Computed values

LC-ωPBE-D3(BJ)/SMD//B3LYP-D4 predicts that the aqueous cleavage of the Hf-O bond of Hf(OH)3-OZr(OH)3 (a cluster model of doped or mixed HfO2) by F⁻ (3 additional explicit water molecules, 1 M etchant, pathway in which the metal first binds the incoming group) (remark: this method missed its lab check; the metal has fewer neighbors than in many solids, so may react far more easily than its film; the metal may hold too few waters; ωB97M-V's barriers on metals are below measured ones; forms with a further bridge, which can be much lower, were left out) has a log10 of the Eyring rate constant per bond (s⁻¹) at 25 °C and 1 M etchant of 2.7.
harmonic transition-state theory on optB88-vdW//rev-vdW-DF2 predicts that the reaction SiI3OCH(CH3)2* → SiI2OCH(CH3)2* + I* on Si/Ti-terminated Ti5Si3(0001) (remark: the same calculation in rev-vdW-DF2 missed its lab check on barriers; the program warned about an electronic state; it probably has a faster way to split) has a lg(k_rev/s⁻¹) at 300 °C, site-normalised, unit coverages of -8.2 and a log10 of the fraction of gas-phase collisions with the surface that lead to reaction at 300 °C of 0.0.
r2SCAN+rVV10 predicts that the etch step CCl4(g) → CCl3 (on 2 Ta) + Cl (on 1 Ta), where the CCl3 is held only through its Cl, with no bond from its C to the surface (CCl4 breaking its C-Cl bond) on bare TaC(100) (1.29 nm² cell) (remark: not checked against measurements; no saddle was found) has an activation energy from the initial state of 0.00 eV.
r²SCAN predicts that Pt on Si's site next to Te on Si's site in diamond cubic Si [Fd-3m] (in its lowest form at each charge) has a minimum principal component of the elastic dipole tensor, charge state +2, Fermi level at the valence band maximum (positive for expansion) of 1.7 eV, a P_2 (principal elastic dipole components ordered P_1 ≤ P_2 ≤ P_3, positive = expansive), q = +2, E_F = E_VBM of 1.7 eV and a largest eigenvalue of the defect force-dipole tensor at charge +2, with the Fermi level at the valence band edge (positive when the defect expands the lattice) of 18.2 eV.
RPBE predicts that a single W adatom on Cu(100) with Ti in a quarter of its top layer (remark: not checked against measurements; the adatom is metastable, as it's lower once it enters or rearranges the surface; it may sink or react before it hops; the added element's arrangement is assumed) has a hopping barrier along the easiest diffusion direction of 0.503 eV and an adatom–surface atom exchange barrier, E_ex of 0.111 eV.
GGA-PBEsol predicts that the Ruddlesden-Popper phase Sr₅Ti₄O₁₃ with 2 Pb substituted for Sr in a cell of 2 formula units (lowest-energy ordering found, stress-free, space group P1̄, RP reference cell with a ≤ b) (remark: the same calculation in r2SCAN+rVV10 missed its lab check) has an a-axis soft-mode frequency of 41 cm⁻¹, a b-axis soft-mode frequency of 95 cm⁻¹, a frequency of the c-polarised soft phonon of 60 cm⁻¹, a soft-mode share of the a-axis lattice permittivity of 0.64, a soft-mode share of the b-axis lattice permittivity of 0.11 and a relative weight of the soft mode in the phonon part of the permittivity (E ∥ c) of 0.16.
binary-encounter-Bethe (BEB) theory on Hartree-Fock orbitals with an ωB97M-V threshold gives gaseous PO2I (name: iododioxophosphorus) (remark: this method missed its lab check) a peak electron-impact TICS of 9.09 Å².
r2SCAN+rVV10 gives the reaction Hf* + 4 Cl* + dmpe(g) → Hf vacancy + HfCl4(dmpe)(g) (dmpe = 1,2-bis(dimethylphosphino)ethane) at a top Hf atom (originally bonded to 4 O and 3 Cl) on chlorinated m-HfO₂(1̄11), Cl areal density 9.2 × 10¹⁴ cm⁻² (surface area of 1.31 nm² per cell) (remark: not checked against measurements; includes the strain of a crowded layer; may include a rearrangement of the surface) an energy of the overall reaction per atom removed of -0.49 eV.
r2SCAN+rVV10 gives initially bare Mo(211), after adsorbing 2.1 N per nm² (0.97 nm² cell) (remark: its electronic state is in doubt; r2SCAN+rVV10's magnetism here may be an artefact) a mean Bader charge of added N bonded to 4 Mo of -1.36 e and an average N-Mo distance for added N with 4 bonded Mo neighbors of 2.074 angstrom.
r2SCAN ΔSCF on r2SCAN+rVV10 geometries gives a C atom (in a molecule with no bond to the surface; bonded to 2 C and 2 Co) of intact adsorbed dicobalt hexacarbonyl tert-butylacetylene on α-cristobalite SiO2(101) with 4.9 single silanols per nm² (coverage 0.61 per nm²) (remark: not checked against measurements) a core-level C 1s binding-energy shift (relative to C bonded to 2 C and 2 Co in gaseous CCTBA) of -0.39 eV, an initial-state part of the C 1s shift (relative to C bonded to 2 C and 2 Co in gaseous CCTBA) of 0.14 eV and a final-state (screening) part of the C 1s shift (relative to C bonded to 2 C and 2 Co in gaseous CCTBA) of -0.53 eV.
r²SCAN gives an In atom (bonded to 5 O at 2.06 to 2.41 Å) in a-InGaZnO (In:Ga:Zn = 4:1:1) (no defects, quench #5) (remark: such values missed their lab check, which had only other elements; a learned potential made the glass; the sign means little, as η is near 1) a C_Q(¹¹⁵In) of 206 MHz and an EFG asymmetry parameter η of 0.93.
HSE predicts that Cl on O's site next to Cl on O's site in α-Al2O3 [R-3c] (charge +1, spin 1/2, about C1 symmetry, nucleus: O with 4 Al at 1.87 to 1.97 Å, 2.61 Å from the atom with the most spin) (remark: this charge is never the stable one) has an oxygen-17 hyperfine interaction tensor eigenvalue closest to zero of -110 MHz, a principal component of A(¹⁷O) with the second-largest magnitude of -110 MHz, an oxygen-17 hyperfine interaction tensor eigenvalue farthest from zero of -146 MHz and a core-polarisation term of the isotropic ¹⁷O HFCC of 7.79 MHz.
r2SCAN ΔSCF on r2SCAN+rVV10 geometries gives a C atom (in C2H3O; bonded to O and C, and to 3 Ta of the surface) of reacted acetic acid (split into C2H3O (on Ta), O (on Ta) and H (on Ta)) on bare θ-TaN(0001), ending in Ta (coverage 1.12 per nm²) (remark: its lab check passed, but had no case like this; the surface is metastable, as it has a lower form; other products may be lower) a BE(C 1s) relative to the Fermi edge with single-line experimental calibration of 284.87 eV.
GGA-PBEsol gives the band of the bend of CH bonded to two C and Rh (the 2nd highest in wavenumber of 6 such; one mode per cell) at the reacting site after the step RuCp2 → Ru(C5H5)* + C5H5* on clean Rh(111) surface (in-plane cell area of 1.0 nm²) (remark: not checked against measurements; the product may have lower forms) an infrared band strength per cell for out-of-plane polarisation of 0.0 km/mol.
RPBE on rescaled rev-vdW-DF2 geometries gives N penetration into stepped Ru(101̄5) (N overlayer of areal density 4.9 nm⁻² (5 atoms per cell), most weakly held atom penetrating from its optimal site on the surface to its optimal site no more than 2.15 Å beneath it, remainder left adsorbed) (remark: not checked against measurements; a lower route may have been missed) a ZPE-uncorrected overall barrier of 1.68 eV.
RPBE//r2SCAN+rVV10 gives the reaction SH* → S* + H* (decomposition of an adsorbed fragment; the group's H moves to a surface Ge atom that is bonded to its site, and its S atom bonds to a surface Ge atom that is two bonds from its site) at neighbouring atoms of two dimers in one row (Ge-SH and Ge-H) on otherwise bare Ge(001)-(2×1) (A = 2.56 nm² per surface cell) (remark: r2SCAN+rVV10 missed its lab check on barriers; a state with two lone dangling bonds may have a lower, spin-polarized form) an energy barrier of 1.19 eV and a reverse activation barrier E_a(rev) of 0.81 eV.
PBEsol ΔSCF on r2SCAN+rVV10 geometries predicts that an N atom (bonded to 2 C and Hf, and to Cu of the surface; one of 2 alike) of intact adsorbed HfCp(NMe2)3 on bare Cu2O(111) (coverage 0.81 per nm²) (remark: its lab check passed, but had no case like this; another termination may be more stable; the surface is metastable, as it has a lower form; partly dissociated, with a bond stretched by over 18%) has a N 1s BE (vs. E_vac of the adsorbate-free surface, one-point calibration to experiment) of 403.41 eV.
r2SCAN+rVV10 gives the SnSSe/ZrSe₂ heterobilayer (SnSSe on top, S-Sn-Se from the bottom) with the top layer slid 5/6 of the long cell diagonal from AbC CaB stacking (site labels read bottom to top with capitals for anions, layers strained to one common lattice, AbC AbC stacking at 1/3) (remark: not checked against measurements) an interlayer sliding energy measured from the AbC AbC registry of 59.81 meV per unit cell, a vertical distance between the nearest atomic planes of adjacent layers of 3.461 angstrom and a Δφ (electrostatic potential in vacuum, above minus below) of 344.4 mV.
optB88-vdW//rev-vdW-DF2 gives the CH₃CHCH* → CH₃CCH* + H* step on a θ-CuAl₂(101) slab with mixed Al/Cu termination (remark: the same calculation in rev-vdW-DF2 missed its lab check) an energy barrier for the surface reaction from the adsorbed initial state of 1.25 eV.
HSE06 on r2SCAN geometries predicts that a Zn atom (bonded to 4 O; 2.61 Å from the defect) at an O vacancy (charge +2; the missing O was bonded to 1 Ga and 2 Zn; nearest metals Ga at 1.9 Å, Zn at 2.6 Å, Zn at 3.0 Å, Ga at 3.0 Å and Zn at 3.6 Å) in amorphous GaZnO_x (Ga/Zn = 1/2) (remark: such values missed their lab check; a learned potential made the glass) has a nuclear quadrupole coupling constant C_Q of ⁶⁷Zn of -37.0 MHz.
r2SCAN+rVV10 gives the reaction In* + N2H4(g) → In(N2H4)* at a top In atom (originally bonded to 3 O and 3 F) on F-covered bixbyite In₂O₃(111) with 3.4 F atoms per nm² (surface area of 1.78 nm² per cell) (remark: not checked against measurements; a state may be metastable) a reaction energy of the ligand's uptake of -1.00 eV.
r²SCAN gives Zr diffusion by exchange with a vacancy in RuTi [No. 221] (replacing titanium, with a titanium-site vacancy as its partner) (remark: not checked against measurements) a vacancy–solute binding energy, positive for attraction of 0.18 eV.
RPBE//rev-vdW-DF2 predicts that SiH₂F₂ on Si-terminated HfSi(210) (b < c < a setting) (remark: the same calculation in rev-vdW-DF2 missed its lab check; some starts fell apart, so it may be short-lived) has a binding energy to the surface (negative if bound) of -0.69 eV and a formation energy relative to HF(g), SiH₄(g) and H₂(g) of -2.91 eV.
r2SCAN ΔSCF on r2SCAN+rVV10 geometries gives a surface Zn atom (bonded to H and 3 O; 1.0 Å below the adsorbate-free surface's top heavy atom) beside reacted SiHMe3 (split into C3H9Si (on O) and H (on Zn)) on hydroxyl-covered wurtzite-type ZnO(0001) bearing 5.6 bridge-bonded OH groups per square nanometer (θ = 0.92 nm⁻²) (remark: its lab check passed, but had no case like this; the slab has an unscreened polarization field; other products may be lower) a Zn 2p3/2 final-state shift vs. the substrate line of -0.24 eV.